Computed values

Q: What does r²SCAN with HSE06 band edges give for interstitial Ca in CaZr(SO4)3 [R3c] (remark: further charges may be stable)?
A: The number of unpaired electrons in the 0 charge state is 2.

Task: estimate the r2SCAN meta-GGA result for NiAuZn6 [P4/mmm].
Answer: V_zz at the Au nucleus 0.46 ×10²¹ V/m², quadrupole asymmetry parameter for gold 0.00, Au quadrupolar coupling constant C_Q (absolute value) 6.11 MHz and highest nuclear quadrupole resonance frequency of gold 3.05 MHz

Q: What does r²SCAN with HSE06 band edges give for Ba_i in tetragonal BaAg2O2 [I4_1/amd] (chemical potentials set by the host's decomposition products) (remark: further charges may be stable)?
A: The ΔH_f (E_F = E_VBM + E_g/2) is 2.36 eV.

Q: What does HSE06+SOC give for monoclinic tin diiodide [C2/m]?
A: The thermoelectric power of the undoped crystal along its lowest-resistivity direction at 900 K is -560 μV/K, the thermoelectric power of the undoped crystal along its second-best conducting axis at 900 K is -152 μV/K and the Seebeck coefficient α without doping (third most conductive axis, T = 900 K) is -387 μV/K.

Task: estimate the r2SCAN meta-GGA result for the 197Au Mössbauer spectrum of orthorhombic BaAu2In [Pnma].
Answer: Au quadrupole splitting 3.45 mm/s, V_zz at the Au nucleus 28.4 ×10²¹ V/m² and quadrupole asymmetry parameter for gold 0.97

Q: What does r²SCAN+rVV10 give for GeSe(001) (Pnma) covered by SiC2N4(110) (Pn-3m)?
A: The shortest distance across the interface is 3.18 Å.

Q: What does r2SCAN meta-GGA give for the 193Ir Mössbauer spectrum of Sc2Fe3Ir [P63/mmc]?
A: The Ir quadrupole splitting is -3.00 mm/s, the V_zz at the Ir nucleus is -19.5 ×10²¹ V/m² and the quadrupole asymmetry parameter for iridium is 0.00.

Task: estimate the r2SCAN meta-GGA result for orthorhombic Nb3Au [Cmmm].
Answer: V_zz at the Au nucleus -16.6 ×10²¹ V/m², quadrupole asymmetry parameter for gold 0.74, Au quadrupolar coupling constant C_Q (absolute value) 219 MHz and highest nuclear quadrupole resonance frequency of gold 119 MHz

Q: What does r2SCAN meta-GGA give for Sr4Pt3Si [Pmm2]?
A: The quadrupole asymmetry parameter for silicon is 0.05.

Task: estimate the r²SCAN+SOC result for electrons in monoclinic potassium trivanadate [P2_1/m].
Answer: (PF/τ)_max (900 K) 12 ×10¹⁰ W/(m K² s)

Q: What does r²SCAN with HSE06 band edges give for Nb_W in triclinic BiCuW2O8 [P-1] (remark: further charges may be stable)?
A: The (0/-1) level relative to the valence band maximum is 0.59 eV and the (0/-1) level's depth below the conduction band minimum is 1.76 eV.

Q: What does r²SCAN+rVV10 give for Y4AuTe2Se [P2/m]?
A: The V_zz at the Au nucleus is 26.7 ×10²¹ V/m², the quadrupole asymmetry parameter for gold is 0.93, the Au quadrupolar coupling constant C_Q (absolute value) is 353 MHz and the highest nuclear quadrupole resonance frequency of gold is 200 MHz.

Q: What does r²SCAN with HSE06 band edges give for Zr on La's site in Ca2LaNbO6 [R3] (remark: further charges may be stable)?
A: The (+1/0) level's depth below the conduction band minimum is 0.89 eV.

Task: estimate the r2SCAN meta-GGA result for tetragonal PtInSb [P4/nmm].
Answer: V_zz at the Pt nucleus -1.48 ×10²¹ V/m² and quadrupole asymmetry parameter for platinum 0.00

Task: estimate the r²SCAN+rVV10 result for monoclinic Cu2ZnSnTe2Se2 [C2].
Answer: root mean square displacement (RMSD) of Sn along the crystallographic a axis at 298 K 0.102 Å, rms displacement of Sn along the b axis at 298 K 0.104 Å, root mean square atomic displacement (Sn, ∥ c, 298 K) 0.104 Å, root mean square displacement (RMSD) of Te along the crystallographic a axis at 298 K 0.104 Å, rms displacement of Te along the b axis at 298 K 0.105 Å and root mean square atomic displacement (Te, ∥ c, 298 K) 0.106 Å

Q: What does r²SCAN+SOC give for tetragonal Zr2MnPd [P4/mmm]?
A: The magnetic anisotropy constant K is 0.27 MJ/m³, the E_MAE is 0.13 meV per magnetic atom, the magnetic anisotropy field H_K is 2.4 T, the magnetic hardness parameter is 2.05 and the upper limit of the energy product is 16 kJ/m³.

Q: What does r²SCAN+SOC give for tetragonal W2MnRh9 [P4/mmm]?
A: The magnetic anisotropy constant K is 0.29 MJ/m³, the E_MAE is 0.30 meV per magnetic atom, the magnetic anisotropy field H_K is 2.7 T, the magnetic hardness parameter is 2.25 and the upper limit of the energy product is 14 kJ/m³.

Task: estimate the HSE06+SOC result for cubic cesium hexaiodoplatinate [Fm-3m].
Answer: intrinsic carrier conc. (T = 600 K) 5.7e+15 per cm³

Task: estimate the r²SCAN+SOC result for tetragonal VFeRu2 [P4/mmm].
Answer: orbital contribution to the Fe magnetic moment with spins oriented along the c axis 0.057 μ_B, orbital contribution to the Ru magnetic moment with spins oriented along the c axis 0.018 μ_B, Fe orbital magnetic moment (spin quantization axis along a) 0.060 μ_B and Ru orbital magnetic moment (spin quantization axis along a) 0.019 μ_B

Task: estimate the r²SCAN+SOC result for trigonal Co2RuIr2 [P-3m1].
Answer: orbital contribution to the Ir magnetic moment with spins oriented along the c axis 0.002 μ_B and Ir orbital magnetic moment (spin quantization axis along a) 0.005 μ_B

Task: estimate the r2SCAN meta-GGA result for monoclinic Zr2AuGa2 [C2/m].
Answer: V_zz at the Au nucleus 16.3 ×10²¹ V/m², quadrupole asymmetry parameter for gold 0.36, Au quadrupolar coupling constant C_Q (absolute value) 216 MHz and highest nuclear quadrupole resonance frequency of gold 110 MHz

Task: estimate the HSE06+SOC result for holes in orthorhombic Ba2YInO5 [Cmc2_1] (remark: The holes are so heavy that they may hop rather than move in bands, which the calculation assumes).
Answer: (PF/τ)_max (300 K) 5.3 ×10¹⁰ W/(m K² s)

Q: What does r²SCAN+SOC give for hexagonal YFe3Ga2 [P6/mmm]?
A: The orbital contribution to the Y magnetic moment with spins oriented along the c axis is -0.013 μ_B, the orbital contribution to the Fe magnetic moment with spins oriented along the c axis is 0.052 μ_B, the orbital contribution to the Ga magnetic moment with spins oriented along the c axis is -0.001 μ_B, the Y orbital magnetic moment (spin quantization axis along a) is -0.021 μ_B, the Fe orbital magnetic moment (spin quantization axis along a) is 0.067 μ_B and the Ga orbital magnetic moment (spin quantization axis along a) is -0.003 μ_B.

Q: What does r²SCAN+SOC give for hexagonal Co3GaGe2 [P6/mmm]?
A: The magnetic anisotropy constant K is 0.79 MJ/m³ and the E_MAE is 0.14 meV per magnetic atom.

Task: estimate the r²SCAN+SOC result for orthorhombic Nb3Mo2Fe [Cmmm].
Answer: Fe orbital magnetic moment (spin quantization axis along a) 0.062 μ_B

Q: What does r²SCAN+U give for the (201) surface of Zn2Ni3O8 [C2/m] (ending in half a plane of Ni over 2 O)?
A: The surface LUMO depth below the bulk conduction band minimum is 0.49 eV and the isotropic surface stress f (tensile positive) is 0.1 N/m.

Q: What does r²SCAN+rVV10 give for orthorhombic Ba2P [Cmce]?
A: The net magnetic moment μ is 0.0 μ_B/atom.

Q: What does r²SCAN+rVV10 shifted to the HSE06 gap give for Na(O2)F2 [P-1]?
A: The α at 589 nm (direct transitions only) is 25 per μm.

Task: estimate the r2SCAN meta-GGA result for cubic TiFeAl2 [F-43m].
Answer: S_vib(50 K) 4.0 J/(mol K)

Q: What does r²SCAN+rVV10 with HSE06 band edges give for TaAs(001) (I4_1md)/SnO(001) (P4/nmm) (remark: this method failed a lab check: a barrier's change between two metals on one substrate)?
A: The Schottky barrier height for electrons is 0.11 eV and the Schottky barrier height for holes is 0.12 eV.

Q: What does r2SCAN meta-GGA give for tetragonal La2PdPt4Zn3 [P-4m2]?
A: The Pd quadrupolar coupling constant C_Q (absolute value) is 7.24 MHz and the highest nuclear quadrupole resonance frequency of palladium is 2.17 MHz.

Task: estimate the r²SCAN+rVV10 shifted to the HSE06 gap result for KRhH2Cl8 [P-1].
Answer: α at 589 nm (direct transitions only) 11 per μm and ideal solar conversion efficiency of a 0.5 micron thick PV cell without phonon-assisted absorption 24.2 %